compound	case	method	remark	result
(101) face of α-cristobalite (SiO2) bearing 4.9 NH2 groups per square nanometer	reaction Mo(CO)6 → MoC6O6(NH2)* (in which the surface's Si-N bond parts, with what it took from the surface in brackets), in-plane cell area 1.63 nm², pressure of the gas 10 Pa	transition-state theory on ωB97M-V//r2SCAN+rVV10	r2SCAN+rVV10 missed its lab check on sticking probabilities; the slab has a lower form; the surface is metastable, as it has a lower form; with estimated vibrations	log k (base 10, k in s⁻¹) for the surface reaction from the adsorbed state at 250 °C -4.2
Si0.5Ge0.5(100)-(2×1), with one H on each dimer atom	reaction Ge-H* + Si3H8 → Ge-SiH2(SiH3)* + SiH4, 1.22 nm² cell, gas at 10 Pa	transition-state theory on optB88-vdW//r2SCAN+rVV10	r2SCAN+rVV10 missed its lab check on sticking probabilities; one random arrangement of the alloy; with estimated vibrations	log k (base 10, k in s⁻¹) for the surface reaction from the adsorbed state at 250 °C -5.4
non-crystalline RuO2 skin on Ru(0001) carrying 3.8 OH groups per nm² (native oxide of ruthenium, modelled)	reaction Ru(chd)(CO)3 → Ru(chd)(CO)2* + CO* (Ru(chd)(CO)3 = tricarbonyl(1,3-cyclohexadiene)ruthenium), in-plane cell area 1.57 nm², pressure of the gas 10 Pa	transition-state theory on rev-vdW-DF2//r2SCAN+rVV10	this method missed its lab check on sticking probabilities; a lower, reacted state exists; its electronic state is in doubt; one patch of a glass that a learned potential made; with estimated vibrations	log k (base 10, k in s⁻¹) for the surface reaction from the adsorbed state at 250 °C 2.8
bare cubic TaN(100), distorted	reaction HfCp(OMe)3 → Hf(C5H5)(OMe)2* + OMe* (HfCp(OMe)3 = (cyclopentadienyl)trimethoxohafnium), 1.54 nm² cell, gas at 10 Pa	transition-state theory on rev-vdW-DF2//r2SCAN+rVV10	this method missed its lab check on sticking probabilities; a structure isn't fully relaxed; its electronic state is in doubt; the ideal slab's distortion is peculiar to this cell; with estimated vibrations	log k (base 10, k in s⁻¹) for the surface reaction from the adsorbed state at 250 °C -3.8
hydroxylated monoclinic ZrO2 (-111) surface with a bridging OH density of 4.5 nm⁻²	reaction O-H* + Ru(C6H6)(chd) → O-Ru(chd)(C6H6·H)* (Ru(C6H6)(chd) = (benzene)(1,3-cyclohexadiene)ruthenium), in-plane cell area 1.33 nm², pressure of the gas 10 Pa	transition-state theory on rev-vdW-DF2//r2SCAN+rVV10	this method missed its lab check on sticking probabilities; a higher saddle may lie on the way; a lower path may exist; with estimated vibrations	log k (base 10, k in s⁻¹) for the surface reaction from the adsorbed state at 250 °C -8.3
clean (111) facet of Pt	reaction Ru(acac)2(CO)2 → Ru(acac)2(CO)* + CO* (Ru(acac)2(CO)2 = bis(acetylacetonato)dicarbonylruthenium), in-plane cell area 1.67 nm², pressure of the gas 10 Pa	transition-state theory on rev-vdW-DF2//r2SCAN+rVV10	this method missed its lab check on sticking probabilities; the adsorbed molecule has a nearly broken bond; with estimated vibrations	log k (base 10, k in s⁻¹) for the surface reaction from the adsorbed state at 250 °C 4.4
clean (110) facet of W	reaction Hf(MeCp)2Me(OMe) → Hf(MeCp)2(OMe)* + Me* (Hf(MeCp)2Me(OMe) = methoxo(methyl)bis(methylcyclopentadienyl)hafnium) at a full inhibitor layer of aniline (bound by aniline → C6H6N* + ½ H2; 2.7 per nm²), in-plane cell area 1.48 nm², pressure of the gas 10 Pa	transition-state theory on optB88-vdW//r2SCAN+rVV10	not checked against measurements; from a constrained structure, not a true saddle; its electronic state is in doubt; with estimated vibrations	log k (base 10, k in s⁻¹) for the surface reaction from the adsorbed state at 250 °C -19.8
hydroxylated monoclinic HfO2(-111), with 2.3 terminal OH and 2.3 bridging OH per nm²	reaction O-H* + HfCp(NMe2)3 → O-Hf(NMe2)3* + CpH (HfCp(NMe2)3 = (cyclopentadienyl)tris(dimethylamido)hafnium), 1.31 nm² cell, gas at 10 Pa	transition-state theory on rev-vdW-DF2//r2SCAN+rVV10	this method missed its lab check on sticking probabilities; a lower path may exist; with estimated vibrations	log k (base 10, k in s⁻¹) for the surface reaction from the adsorbed state at 250 °C 5.4
bare Ru(0001)	reaction [C3H5O]* + Ru(tmm)(CO)3 → [C3H5O]Ru(tmm)(CO)2* + CO (Ru(tmm)(CO)3 = tricarbonyl(trimethylenemethane)ruthenium) at a full inhibitor layer of acetone (bound by acetone → C3H5O* + ½ H2; 4.4 per nm²), less one molecule per cell,, 1.57 nm² cell, gas at 10 Pa	transition-state theory on rev-vdW-DF2//r2SCAN+rVV10	not checked against measurements; a lower path may exist; from a constrained structure, not a true saddle; the top may be a constrained point on the way into the layer; with estimated vibrations	log k (base 10, k in s⁻¹) for the surface reaction from the adsorbed state at 250 °C 8.1
Mo(110) + (2×1)-O(3-fold hollow) at θ = 1/2	reaction Ru(tmm)(CO)3 → RuC6H6O2* + CO* (Ru(tmm)(CO)3 = tricarbonyl(trimethylenemethane)ruthenium) at a full inhibitor layer of butanethiol (bound by BuSH → C4H9S* + ½ H2; 5.0 per nm²), in-plane cell area 1.82 nm², pressure of the gas 10 Pa	transition-state theory on rev-vdW-DF2//r2SCAN+rVV10	not checked against measurements; a structure isn't fully relaxed; from a constrained structure, not a true saddle; with estimated vibrations	log k (base 10, k in s⁻¹) for the surface reaction from the adsorbed state at 250 °C -26.2
amorphous Al2O3 with 7.2 OH per nm²	reaction O-[C3H9Si]* + ZnEt2 → O-ZnEt* + [C3H9Si]Et (ZnEt2 = diethylzinc) at a full inhibitor layer of (dimethylamino)trimethylsilane (bound by SiMe3(NMe2) + H* → SiC3H9* + C2H7N; 2.7 per nm²), less one molecule per cell,, 1.11 nm² cell, gas at 10 Pa	transition-state theory on optB88-vdW//r2SCAN+rVV10	not checked against measurements; one patch of a glass that a learned potential made; the slab has a lower form; with estimated vibrations	log k (base 10, k in s⁻¹) for the surface reaction from the adsorbed state at 250 °C -10.8
bare Cu(111)	reaction [C2H3O2]* + HfI4 → I* + [C2H3O2]HfI3* at a full inhibitor layer of acetic acid (bound by AcOH → C2H3O2* + ½ H2; 6.7 per nm²), less one molecule per cell,, 1.48 nm² cell, gas at 10 Pa	transition-state theory on rev-vdW-DF2//r2SCAN+rVV10	not checked against measurements; from a constrained structure, not a true saddle; the top may be a constrained point on the way into the layer; with estimated vibrations	log k (base 10, k in s⁻¹) for the surface reaction from the adsorbed state at 250 °C 5.2
2×1 reconstruction of Si(100) with one NH2 and one H coadsorbed on each dimer and NH2 at the same end of every dimer in a row	reaction Si-H* + Ru(tmm)(CO)3 → Si-Ru(CO)3(tmm·H)* (Ru(tmm)(CO)3 = tricarbonyl(trimethylenemethane)ruthenium), in-plane cell area 1.18 nm², pressure of the gas 10 Pa	transition-state theory on rev-vdW-DF2//r2SCAN+rVV10	this method missed its lab check on sticking probabilities; from a constrained structure, not a true saddle; with estimated vibrations	log k (base 10, k in s⁻¹) for the surface reaction from the adsorbed state at 250 °C -3.8
amorphous Ta2O5 carrying chemisorbed O-MoH(C5H5)2* (from MoCp2H2 + O-H*, H2 eliminated), 4.7 OH per nm²	reaction MoH(C5H5)2* + H2 → MoH2(C5H5)* + CpH, in-plane cell area 1.27 nm², pressure of the gas 10 Pa	transition-state theory on HSE06-D3(BJ)//r2SCAN+rVV10	not checked against measurements; one patch of a glass that a learned potential made; the precursor's own reaction is doubtful; the slab has a lower form	log k (base 10, k in s⁻¹) for the surface reaction from the adsorbed state at 250 °C -9.3
amorphous MoO3 with 4.1 OH per nm² (a model of molybdenum's native oxide), carrying the product of O-H* + Ru(tmm)(CO)3 → O-Ru(CO)3(tmm·H)*	reaction Ru(CO)3(tmm·H)* + H2 → RuH(CO)3(tmm·H)* + H* (with that H on an atom that held the fragment), in-plane cell area 1.46 nm², pressure of the gas 10 Pa	transition-state theory on optB88-vdW//r2SCAN+rVV10	not checked against measurements; a lower path may exist; one patch of a glass that a learned potential made; the path was followed in a higher electronic state; with estimated vibrations	log k (base 10, k in s⁻¹) for the surface reaction from the adsorbed state at 250 °C -7.9
La2O3(0001) (hexagonal, hydroxylated, 10.0 OH/nm²)	reaction O-H* + Ru(EtCp)2 → O-Ru(EtCp)* + EtCpH (Ru(EtCp)2 = bis(ethylcyclopentadienyl)ruthenium) at a full inhibitor layer of aniline (bound by aniline + OH* → C6H6N* + H2O; 3.3 per nm²), in-plane cell area 1.20 nm², pressure of the gas 10 Pa	transition-state theory on ωB97M-V//r2SCAN+rVV10	not checked against measurements; from a constrained structure, not a true saddle; the slab has a lower form; the surface has many forms, and lower ones may exist; with estimated vibrations	log k (base 10, k in s⁻¹) for the surface reaction from the adsorbed state at 250 °C -47.3
W native oxide, modeled as a-WO3 with 4.1 OH/nm²	reaction O-[C5H13O2Si]* + MoO2Cl2 → O-MoOCl2(O[C5H13O2Si])* at a full inhibitor layer of trimethoxy(propyl)silane (bound by Si(nPr)(OMe)3 + H* → SiC5H13O2* + CH4O; 2.0 per nm²), less one molecule per cell,, in-plane cell area 1.46 nm², pressure of the gas 10 Pa	transition-state theory on ωB97M-V//r2SCAN+rVV10	not checked against measurements; from a constrained structure, not a true saddle; one patch of a glass that a learned potential made; with estimated vibrations	log k (base 10, k in s⁻¹) for the surface reaction from the adsorbed state at 400 °C -1.3
clean TiN(100) surface	reaction [C8H17O3P]H* + Ru(EtCp)2 → [C8H17O3P]Ru(EtCp)* + EtCpH (Ru(EtCp)2 = bis(ethylcyclopentadienyl)ruthenium) at a full inhibitor layer of octylphosphonic acid (bound by OctPO3H2 → PC8H18O3* + ½ H2; 5.0 per nm²), in-plane cell area 1.78 nm², pressure of the gas 10 Pa	transition-state theory on rev-vdW-DF2//r2SCAN+rVV10	not checked against measurements; from a constrained structure, not a true saddle; its electronic state is in doubt; with estimated vibrations	log k (base 10, k in s⁻¹) for the surface reaction from the adsorbed state at 250 °C -66.2
amorphous TiO2 with 4.1 OH per nm², carrying the product of O-H* + Ru(dmpd)2 → O-Ru(dmpd)* + Hdmpd	reaction Ru(dmpd)* + H2 → RuH* + Hdmpd, 1.46 nm² cell, gas at 10 Pa	transition-state theory on rev-vdW-DF2//r2SCAN+rVV10	not checked against measurements; one patch of a glass that a learned potential made; the precursor's own reaction is doubtful; with estimated vibrations	log k (base 10, k in s⁻¹) for the surface reaction from the adsorbed state at 250 °C 10.4
amorphous Si3N4 with 4.3 NH2 and 4.3 NH per nm²	reaction N-[C6H12BO2]* + HfCl4 → N-HfCl3* + [C6H12BO2]Cl at a full inhibitor layer of pinacolborane (bound by HBpin + H* → BC6H12O2* + H2; 1.7 per nm²), less one molecule per cell,, 1.16 nm² cell, gas at 10 Pa	transition-state theory on HSE06-D3(BJ)//r2SCAN+rVV10	not checked against measurements; its edge-sharing tetrahedra may be unusually reactive; one patch of a glass that a learned potential made; the slab has a lower form; with estimated vibrations	log k (base 10, k in s⁻¹) for the surface reaction from the adsorbed state at 250 °C -10.2
wurtzite CoO(0001) with 5.7 bridging OH per nm² (a model of cobalt's native oxide)	reaction O-H* + Ru(EtCp)2 → O-Ru(EtCp)* + EtCpH (Ru(EtCp)2 = bis(ethylcyclopentadienyl)ruthenium) at a full inhibitor layer of (dimethylamino)trimethylsilane (bound by SiMe3(NMe2) + H* → SiC3H9* + C2H7N; 2.8 per nm²), 1.40 nm² cell, gas at 10 Pa	transition-state theory on rev-vdW-DF2//r2SCAN+rVV10	not checked against measurements; from a constrained structure, not a true saddle; this method nearly closes the oxide's gap; with estimated vibrations	log k (base 10, k in s⁻¹) for the surface reaction from the adsorbed state at 250 °C -38.6
Cu2O(100) with 5.6 bridging OH per nm² (a model of copper's native oxide), carrying the product of O-H* + Mo(NtBu)2(NMe2)2 → O-Mo(NtBu)2(NMe2)* + HNMe2	reaction Mo(NtBu)2(NMe2)* + H2 → MoH(NtBu)(NHtBu)(NMe2)*, 1.43 nm² cell, gas at 10 Pa	transition-state theory on optB88-vdW//r2SCAN+rVV10	not checked against measurements; a higher saddle may lie on the way; with estimated vibrations	log k (base 10, k in s⁻¹) for the surface reaction from the adsorbed state at 250 °C 2.4
clean (0001) facet of Co	reaction [C2H5O]* + HfCl4 → Cl* + [C2H5O]HfCl3 at a full inhibitor layer of ethanol (bound by EtOH → C2H5O* + ½ H2; 5.4 per nm²), in-plane cell area 1.47 nm², pressure of the gas 10 Pa	transition-state theory on optB88-vdW//r2SCAN+rVV10	not checked against measurements; a lower path may exist; from a constrained structure, not a true saddle; the top may be a constrained point on the way into the layer; with estimated vibrations	log k (base 10, k in s⁻¹) for the surface reaction from the adsorbed state at 250 °C 4.1; lg of the reactive collision probability at the surface at 250 °C -8.8
clean C54-TiSi2(001)	reaction [C2H5O]* + MoCl5 → Cl* + [C2H5O]MoCl4* at a full inhibitor layer of ethanol (bound by EtOH → C2H5O* + H*; 5.1 per nm²), less one molecule per cell,, in-plane cell area 1.57 nm², pressure of the gas 10 Pa	transition-state theory on rev-vdW-DF2//r2SCAN+rVV10	not checked against measurements; from a constrained structure, not a true saddle; the slab has a lower form; with estimated vibrations	log k (base 10, k in s⁻¹) for the surface reaction from the adsorbed state at 400 °C 4.3